Simulation summary

Calculations on B on Si's site in Si2ON2 in Cmc21 with hybrid DFT (HSE06) (remark: a lower state may be missing; a further charge may be stable; not checked against measurements) yield a maximum stable charge state, q$_{max}$ of 1 e and a lowest stable net charge of -1 e.

With RPBE on rescaled r²SCAN geometries, we obtain for an unsupported (001) film with a thickness of 1.18 nm, made of NbAs in I4$_1$md (non-symmetric slab, 8 layers of atoms, niobium-terminated upper face decorated with ordered fluorine adatoms at an areal density of 8.3 nm⁻²) (remark: this method missed its lab check on elements' work functions) a work function Φ averaged over both faces of 5.28 eV.

With DFT (PBEsol), we obtain for Sn-alloyed anatase TiO$_2$ with 5 Sn on the Ti sublattice per 8 formula units (space group P2, single quasi-random configuration, relaxed stress-free cell, referred to ideal anatase axes with a ≤ b) (remark: the same calculation in r2SCAN+rVV10 missed its lab check) an ω$_{soft}$ (E ∥ a) of 253 cm-1, a soft-mode wavenumber along b of 253 cm-1, a polar soft-mode frequency ω$_{SM}$ along c of 299 cm-1, a fraction of the a-axis ionic permittivity due to the soft mode of 0.19, a fraction of the b-axis ionic permittivity due to the soft mode of 0.19 and a proportion of the ionic dielectric response along c arising from the soft phonon of 0.14.

Calculations on the etch step (*Si)2(*SiF)Si• + HBr(g) → (*Si)2(*SiF)SiBr + H(g) (the dangling bond taking Br from HBr) on Si(100)-(2×1) passivated with one F per dimer atom (two per dimer) (periodic surface cell, 1.18 nm² in area) with rev-vdW-DF2//r²SCAN+rVV10 (remark: not checked against measurements) yield an E$_{ads}$ of the reactant prior to reaction (more negative = stronger binding) of -0.27 eV, a reaction energy at infinite separation of both reactants and products of 0.46 eV, a reaction energy from the separated reactants to the adsorbed products, before desorption of 0.41 eV and a reaction energy of the product desorption step of 0.05 eV.

Calculations on the oxidative attack of aqueous H$_2$O$_2$, accompanied by the F⁻ ion, on the Si–Ge bond of the SiGe model cluster SiH$_2$(GeH$_3$)-GeH$_3$ (3 more explicit waters, c(etchant) = 1 mol/L, etchant preassembled, oxidation in multiple steps) with ωB97M-V/C-PCM//B3LYP-D4 (remark: this method missed its lab check; ωB97M-V's barriers for Ge and SiGe are far above those from measured etch rates) yield an activation free energy at 25 °C (largest rise from the reactants or any earlier minimum) of 96.7 kJ/mol and a log10(k$_{Eyring}$/s⁻¹) per bond at 25 °C with 1 mol/L pre-associated etchant of -4.2.

With hybrid DFT (HSE06), we obtain for a $\mathrm{S_{F}}$ center in sellaite (MgF$_2$) (remark: not checked against measurements) a ZPL (h⁺ capture at q = -1) of 5.64 eV, a reorganisation energy λ for hole capture by a centre of charge -1 of 2.04 eV, a mean phonon energy E$_{ph}$ for capture of a hole by the -1 charge state of 47 meV, a lower bound on the HR factor for hole capture at charge -1 of 43.7, a ΔE$_b$ (classical, nonradiative hole capture, q = -1) of 1.58 eV and an emission peak energy for radiative hole capture in charge state -1 of 3.59 eV.

Calculations on the reaction BuSH → SBu* + H* (by S-H scission; BuSH = butanethiol) on amorphous Ta$_2$O$_5$ surface with an OH density of 4.7 nm⁻² (1.27 nm² of surface per supercell) with r²SCAN+rVV10 (remark: one patch of a glass that a learned potential made; the slab has a lower form) yield a Bader charge on the reacting Ta atom in the transition state of 2.95 e, a Bader charge on the reacting O atom in the transition state of -1.23 e, a Bader charge on the reacting S atom in the transition state of -0.48 e and a Bader charge on the reacting H atom in the transition state of 0.46 e.

With rev-vdW-DF2//r²SCAN+rVV10, we obtain for the etch step *Hf + *OH + HF(g) → *Hf-F + H2O(g) (HF turning OH into H2O) on amorphous HfO$_2$ surface with an OH density of 6.7 nm⁻² (periodic surface cell, 1.19 nm² in area) (remark: not checked against measurements; one patch of a glass that a learned potential made; other bonds change too) a reaction energy at infinite separation of both reactants and products of -0.54 eV and a reaction energy from the separated reactants to the adsorbed products, before desorption of -1.37 eV.

With HSE06 ΔSCF on r²SCAN geometries, we obtain for an In atom (with a share of the trapped electrons; neighbours O at 2.08, 2.21 and 2.25 Å; nearest metal Zn at 2.66 Å; 2.96 Å from the defect) at interstitial H (charge -1; as a hydroxyl; nearest metals Ga at 2.5 Å, In at 2.6 Å, In at 2.9 Å, Ga at 2.9 Å and In at 3.0 Å) in low-density a-InGaZnO$_4$ model with ρ = 5.24 g·cm⁻³ (remark: not checked against measurements; a learned potential made the glass; metals trap two of the electrons, and in HSE06 such forms are almost never as stable as charge +1; includes a lasting rearrangement of the glass; without the cell's charged background, about 0.2 eV higher per unit of positive charge) an In 3d binding energy relative to the average for indium in the defect-free film of -0.27 eV.

With HSE06 (partly with r²SCAN force constants) + T-matrix and Boltzmann transport, we obtain for a $\mathrm{O_{i}}$ center in wurtzite GaN (1×10²⁰ defects per cm³ in the +1 charge state, 1 unpaired spin each, without phonon-carrier scattering, isotropic average) (remark: the same calculation in r2SCAN missed its lab check on dopants that give free carriers; the defect's scattering is probably a little low; leaves out scattering by the defect's spin or reorientation; from a small supercell, whose images affect the defect strongly) a lattice contribution to thermal conductivity at room temperature including boundary scattering with L$_b$ = 20 nm of 16.9 W m⁻¹ K⁻¹, a lattice contribution to thermal conductivity at room temperature including boundary scattering with L$_b$ = 100 nm of 38.3 W m⁻¹ K⁻¹ and a lattice contribution to thermal conductivity at room temperature including boundary scattering with L$_b$ = 1000 nm of 76.7 W m⁻¹ K⁻¹.

Calculations on the isolated neutral Tc–Lu diatomic system (spin-polarized (unrestricted), lowest state found) with scalar-relativistic ωB97M-V (remark: unlike r2SCAN's) yield a number of excess majority-spin electrons at a distance of 0.4 Å of 2.

With DD-r²SCAN, we obtain for the $\mathrm{C_{O}}$–$\mathrm{F_{i}}$ pair in quartz (SiO$_2$) in P3$_2$21 (lowest-energy configuration for each charge state) (remark: not checked against measurements) an acceptor ionization energy (0/-1) of 7.49 eV, a shift per unit pressure of the (0/-1) defect level measured from the valence band edge, E$_T$ − E$_V$ of 9 meV/GPa and a rate of change with pressure of E$_C$ − E$_T$ for the (0/-1) level of 120 meV/GPa.

With DFT (PBEsol), we obtain for pseudomorphic gold on titanium (0001) (remark: the same calculation in r2SCAN+rVV10 missed its lab check on wetting; the slab's magnetism may be an artefact) an incremental formation energy per atom of layer 1 vs. unstrained bulk metal (negative values indicate wetting) of -0.89 eV, an incremental formation energy per atom of layer 2 vs. unstrained bulk metal of -0.08 eV, an incremental formation energy per atom of layer 3 vs. unstrained bulk metal of 0.09 eV, a γ(1 ML/substrate) − γ(bare substrate), with μ$_{metal}$ = E$_{bulk}$ of -1.95 J/m², a monolayer binding energy per adatom, relative to atoms in vacuum, for the first ML (> 0 if bound) of 4.62 eV and an energy of the substrate-capped first monolayer relative to the uncapped overlayer, per film atom of 0.62 eV.

With PBEsol ΔSCF on r²SCAN geometries, we obtain for a Hf atom (bonded to 5 O at 1.97 to 2.29 Å and 1 F at 2.10 Å; bonded to the added F; 3.0 Å into the monoclinic HfO2(010) from the electrode's outer plane) at interstitial F (2.6 Å into the monoclinic HfO2(010) from the electrode's outer plane) in a stack of stack of HfO$_2$ (monoclinic, (010) orientation) between TiN(001) electrodes with its oxygen content raised by 3.7 atoms/nm² (remark: atoms' shifts narrowly missed their lab check; one small model of the interface; includes a wider rearrangement of the stack; the oxide's binding energies are probably too high) a Hf 4f binding-energy shift from gaseous HfF$_4$ (Fermi-level reference for the solid, vacuum-level reference for the gas) of -8.44 eV.

With harmonic transition-state theory on RPBE//rev-vdW-DF2, we obtain for *HN(CH$_3$)$_2$ → *N(CH$_3$)$_2$ + *H over Mo(111) a log10 of the forward rate constant in s⁻¹ at 200 °C of 6.4, a log10 of the forward rate constant in s⁻¹ at 300 °C of 7.5, a log10 of the forward rate constant in s⁻¹ at 400 °C of 8.4, a log₁₀(k_−1/s⁻¹), reverse step, per site with θ = 1 for each reacting adsorbate, T = 300 °C of 4.1 and a log10 of the reactive sticking coefficient at 300 °C of -4.0.

Calculations on interstitial Cs in a-SiCN:H with 39 at.% H (in charge state +1, E$_F$ = (E$_{VBM}$ + E$_{CBM}$)/2, averaged over the most favourable site per cell) with DFT (r2SCAN) (remark: not checked against measurements; the glass is a bond-switching model; the glass settled further in some cells) yield a solution energy referenced to bulk Cs of -0.84 eV and an insertion energy relative to an isolated Cs atom of -1.51 eV.

With rev-vdW-DF2, we obtain for the dissociation of adsorbed RuCl(CO)$_2$ into adsorbed RuCl(CO) and CO on the Al-terminated RuAl(100) surface (remark: this method puts whole depositions too far uphill) an energy of reaction with all species adsorbed separately of 1.23 eV.

With B2GP-PLYP-D3(BJ)//ωB97X-D3(BJ), we obtain for the gas-phase dissociation In(CH2tBu)Cl2 → In(CH2tBu)Cl + Cl (remark: not checked against measurements) a bond dissociation energy at 0 K of 3.89 eV.

Calculations on an In atom (bonded to 6 O; 2.95 Å from the defect) at interstitial H (charge -1; as H on metal; nearest metals In at 1.9 Å, In at 2.1 Å, In at 2.9 Å, In at 3.0 Å and Zn at 3.4 Å) in amorphous 4:1:1 indium-gallium-zinc oxide with DFT (r2SCAN) (remark: such values missed their lab check, which had only other elements; a learned potential made the glass; usually not the lowest form at this charge) yield a ¹¹⁵In NQCC (C_Q) of -145 MHz and an asymmetry η$_Q$ of the quadrupole coupling tensor of 0.86.

With optB88-vdW//rev-vdW-DF2, we obtain for cyclo[C(CC)CHCHCHCHCH]* + O* → cyclo[C(CC)CCHCHCHCH]* + OH* on Ru(10$\bar{1}$5) (remark: not checked against measurements) an energy of reaction with all species adsorbed separately of 0.43 eV.

Calculations on *Al(CH3)2 + *TiI4 → *Al(CH3)2I + *TiI3 on Al-terminated Al3Ti(110) with rev-vdW-DF2 (remark: this method missed its lab check; the saddle is only one stage's, and another may be higher; DFT didn't follow the whole path; further bonds break past the saddle) yield an E$_a$ relative to separately adsorbed reactants of 0.20 eV.

With r²SCAN+rVV10, we obtain for one Na atom on free-standing monolayer 1H-MoS$_2$ with one S vacancy in the top face, under 2% biaxial tensile strain (as adsorbed, incident from above) (remark: this method missed its lab check) a z (mid-plane of the sheet = 0) of 2.74 angstrom.

Calculations on an In atom (bonded to 5 O; 3.20 Å from the defect) at an O vacancy holding one H (charge -1; as H on metal; the missing O was bonded to 2 In and 1 Zn; nearest metals In at 1.6 Å, In at 1.8 Å, Zn at 2.3 Å, In at 3.2 Å and In at 3.3 Å) in indium zinc oxide (amorphous, 1 In per 1 Zn) with DFT (r2SCAN) (remark: not checked against measurements; a learned potential made the glass; the structure isn't a minimum in HSE06; it may ionize in a larger cell; metals trap two of the electrons, and in HSE06 such forms are almost never as stable as charge +1; without the cell's charged background, about 0.2 eV higher per unit of positive charge; with the core hole its sign may differ) yield an In 1s binding energy shift without final-state effects, relative to the In average in the defect-free film of 0.02 eV and an initial-state In 1s core-level binding energy shift relative to the same atom in the defect-free structure of -0.27 eV.

Calculations on Hf(NH3)Cl2 adsorbed on Hf/N-terminated HfN(100) with rev-vdW-DF2 (remark: this method missed its lab check; the program warned about an electronic state) yield an energy of formation from Hf(s), HCl(g), NH$_3$(g) and H$_2$(g) of -5.30 eV.